Simulation summary

Task: estimate the RPBE//r²SCAN+rVV10 result for the reaction SiH2I2(g) → SiH2I* + I* (dissociative adsorption) at two bonded surface atoms (bare Si and bare Si) on Si(110) surface with all other surface sites capped by H (in-plane supercell area 1.25 nm²) (remark: not checked against measurements).
Answer: adsorption energy before reaction (negative if bound) 0.10 eV and reaction energy relative to the separated reactants -1.47 eV

Task: estimate the ωB97M-V//r²SCAN+rVV10 result for the reaction O-H* + HfCp(NMe2)3 → O-Hf(C5H5)(NMe2)2* + HNMe2 (first ligand exchange) on low-cristobalite SiO₂(101) with 4.9 single silanol groups per square nanometre (in-plane supercell area 1.63 nm²) (remark: not checked against measurements).
Answer: adsorption energy before reaction (negative if bound) -1.10 eV, reaction energy from separated reactants to separated products -1.59 eV, E_rxn at the most stable site found (separated products vs. separated reactants) -1.83 eV, reaction energy from separated reactants to adsorbed products, before desorption -2.37 eV and energy of desorption of the gaseous product 0.78 eV

Task: estimate the r²SCAN+rVV10 result for the reaction GeH4(g) → GeH3* + H* (dissociative adsorption) at the two atoms of one dimer (bare Si and bare Si) on clean Si(001)-(2×1) with one top-layer Ge neighbour that is not bonded to the reaction site, at the nearest like site (in-plane supercell area 2.36 nm²) (remark: not checked against measurements).
Answer: adsorption energy before reaction (negative if bound) -0.53 eV and reaction energy relative to the separated reactants -2.38 eV